We ran r2SCAN+rVV10//rev-vdW-DF2 on the surface reaction MoO2I2(ads) + H(ads) → MoO2I(ads) + HI(ads) on Mo(110) (remark: the same calculation in rev-vdW-DF2 missed its lab check; no saddle, and the path may rise further) and found that its proposed-path barrier height with the reactants adsorbed far apart as the zero of energy is 2.40 eV.

We ran optB88-vdW//rev-vdW-DF2 on the reaction HCl* + O* → OH* + Cl* on Rh(111) (remark: the same calculation in rev-vdW-DF2 missed its lab check; no saddle, as the path falls straight to the products; the top lies below the separated reactants or products) and found that its proposed-path barrier height with the reactants adsorbed far apart as the zero of energy is -0.04 eV.